First-principles data

Calculations on ZrHfLaNaO6 in Cm, No. 8 with r2SCAN yield an E_mix (ref. NaLaZr2O6 and NaLaHf2O6, both Imm2) of 0.440 meV atom⁻¹.